First-principles data

1. Li6SbAs in I41/amd: r2SCANh calculated bandgap energy 1.7 eV
2. monoclinic Mn₃Rb₂S₄ in Cm: r²SCAN calculated bandgap energy 1.8 eV